Calculated properties

Interstitial hydrogen in Ba2OSe (Pmn2_1, no. 31) (at the defect's most favorable μ limit) was studied in r2SCAN+rVV10 with HSE06 band edges, where its formation energy with Fermi level in mid gap equals 0.39 eV.
Within r2SCAN, the 197Au Mössbauer spectrum of Hf3AuC2 (P6_3/mmc, no. 194) is found to have a quadrupole splitting (Au) of -4.73 mm/s, a field gradient Vzz (Au) of -44.6 ×10²¹ V/m² and a field gradient's asymmetry (Au) of 0.00.
A monovacancy in Si was studied in r2SCAN with HSE06 band edges (remark: In silicon the first supercell misses the pairing of the vacancy's bonds. The larger one starts from its structures, and may miss that too, so +1 can come out stable, which it isn't), where its transition level above valence band (0/-1) equals 0.85 eV and its transition level below conduction band (0/-1) equals 0.30 eV.
La3Rh7Pt2 (R-3m, no. 166) was studied in r2SCAN, where its field gradient Vzz (Pt) equals -13.2 ×10²¹ V/m² and its field gradient's asymmetry (Pt) equals 0.00.
The 197Au Mössbauer spectrum of YAu2Zn4 (Cmmm) was studied in r2SCAN, where its quadrupole splitting (Au) equals -1.74 mm/s, its field gradient Vzz (Au) equals -16.3 ×10²¹ V/m² and its field gradient's asymmetry (Au) equals 0.14.
Within r2SCAN+rVV10 shifted to the HSE06 gap, Cs2ReO2S2 (C2/c, no. 15) is found to have a direct absorption at 589 nm of 12 per μm.
Ag2HgHF6 (Pc, no. 7) was studied in r2SCAN, where its energy above hull equals 65 meV/atom, its cohesive energy equals 2.78 eV/atom, its density equals 6.06 g/cm³ and its formation energy with spin-orbit coupling equals -1.394 eV/atom.
Within HSE06+SOC, SrCa2Te3 (P-3m1, no. 164) is found to have a undoped conductivity over relaxation time (a, 900 K) of 2.8e-05 ×10¹⁸ per Ω m s and a undoped conductivity over relaxation time (c, 900 K) of 2.8e-05 ×10¹⁸ per Ω m s.
Pd2Pt (I4/mmm, no. 139) was studied in r2SCAN+SOC, where its orbital moments (spins along c, Pd) equals 0.034 μB, its orbital moments (spins along c, Pt) equals 0.086 μB, its orbital moments (spins along a, Pd) equals 0.014 μB and its orbital moments (spins along a, Pt) equals 0.151 μB.
cubic GaP(100) deposited on tetragonal InGaP2(001) [zincblende (100)], lattice match 3 was studied in r2SCAN+rVV10, where its work of separation equals 2.72 J/m².
Within r2SCAN, Y8CoZn2 (C2/m, no. 12) is found to have a Curie Weiss temperature of 153 K and a fastest magnon speed of 26 km/s.
CaMg2(PO4)2 (P-3) (at 300 K) was studied in r2SCAN, where its frequency below which heat is carried in 100 nm grains (50%) equals 93 cm-1 and its frequency below which heat is carried in 100 nm grains (90%) equals 248 cm-1.
Within r2SCAN+rVV10, Mg2CdSe3 (Cc, no. 9) is found to have a rms displacement along one axis at 0 K (Mg) of 0.061 Å, a rms displacement along one axis at 0 K (Cd) of 0.047 Å and a rms displacement along one axis at 0 K (Se) of 0.046 Å.
Within r2SCAN, SbOF3 (P2_12_12_1, no. 19) is found to have a rms displacement at 298 K (F, a) of 0.128 Å, a rms displacement at 298 K (F, b) of 0.124 Å and a rms displacement at 298 K (F, c) of 0.122 Å.
The 193Ir Mössbauer spectrum of SrIrO4 (Cmc2_1, no. 36) was studied in r2SCAN, where its quadrupole splitting (Ir) equals -3.58 mm/s, its field gradient Vzz (Ir) equals -20.6 ×10²¹ V/m² and its field gradient's asymmetry (Ir) equals 0.89.
CsLu7S11 (Cmce, no. 64) (after r2SCAN+rVV10 structural relaxation) was studied in G0W0 from HSE06, where its calculated least direct gap equals 3.74 eV.
Within r2SCAN+rVV10, orthorhombic Mo2C(010) deposited on orthorhombic GdAlO3(110) (remark: this method failed a lab check: work of separation) is found to have a work of separation of 2.10 J/m².
The 193Ir Mössbauer spectrum of Rh6IrCu (C2/m, no. 12) was studied in r2SCAN, where its quadrupole splitting (Ir) equals 0.41 mm/s, its field gradient Vzz (Ir) equals 2.30 ×10²¹ V/m² and its field gradient's asymmetry (Ir) equals 0.97.
Within r2SCAN+rVV10, C11H20AuClN2 (C2/c, no. 15) is found to have a quadrupole coupling size (Au) of 882 MHz and a highest NQR line (Au) of 441 MHz.
Within r2SCAN+rVV10, hexagonal BaAgSb(10-10) deposited on trigonal BiPO4(10-10) is found to have a work of separation of 1.04 J/m².
Within r2SCAN, InAl4S7 (Pmn21) is found to have a rms displacement along one axis at 298 K (In) of 0.143 Å, a rms displacement along one axis at 298 K (Al) of 0.104 Å and a rms displacement along one axis at 298 K (S) of 0.117 Å.
Within r2SCAN with HSE06 band edges, a niobium dopant on a hafnium site in La2Hf2O7 pyrochlore is found to have a transition level above valence band (-2/-3) of 5.01 eV and a transition level below conduction band (-2/-3) of 0.97 eV.
Within r2SCAN+SOC, Cd2Fe3O8 (C2, no. 5) is found to have a magnetic anisotropy constant of 1.20 MJ/m³ and a magnetic anisotropy energy of 0.38 meV per magnetic atom.
Mg2IrZn (Cmcm) was studied in r2SCAN, where its quadrupole coupling size (Ir) equals 189 MHz and its highest NQR line (Ir) equals 101 MHz.
KNiFe2Cl8 (C2/m, no. 12) was studied in HSE06, where its calculated band gap equals 0.55 eV.
Within DD-RSH-CAM, a chromium dopant on a copper site in Cu3PSe3S (Cm, no. 8) (site 4b, x/a = 0.02, y/b = 0.26, z/c = 0.53) is found to have a transition level above valence band (+1/0) of 0.94 eV and a transition level below conduction band (+1/0) of 0.36 eV.
Nb2Ni9Pd (P4/mmm, no. 123) was studied in r2SCAN+SOC, where its magnetic anisotropy constant equals 0.14 MJ/m³ and its magnetic anisotropy energy equals 0.12 meV per magnetic atom.
Hole transport in Mg4B6O12S (I-43m, no. 217) was studied in HSE06+SOC, where its Seebeck coefficient at 600 K (doping 1e+18 per cm³) equals 795 μV/K, its Seebeck coefficient at 600 K (doping 1e+19 per cm³) equals 596 μV/K, its Seebeck coefficient at 600 K (doping 1e+20 per cm³) equals 398 μV/K and its Seebeck coefficient at 600 K (doping 1e+21 per cm³) equals 204 μV/K.
Antisite selenium on the nitrogen sublattice in Tb3ONSe2 (C2/m, no. 12) (at the defect's most favorable μ limit) was studied in r2SCAN with HSE06 band edges (remark: further charges may be stable), where its formation energy with Fermi level in mid gap equals 0.38 eV.
Pb8Zn(BO3)6 (R-3, no. 148) (at 300 kelvin) was studied in r2SCAN, where its four phonon percent of heat carrying phonons scattering equals 21 and its tunnelling percent of conductivity equals 53.
Within r2SCAN, La2CuZnO6 (R-3, no. 148) is found to have an elastic constant (C15) of 5.9 GPa.
Mg on Sc's site in Cu2ScInO4 (P-3m1) (in the growth that favours it most) was studied in r2SCAN with HSE06 band edges (remark: further charges may be stable), where its formation energy with Fermi level in mid gap equals 0.31 eV.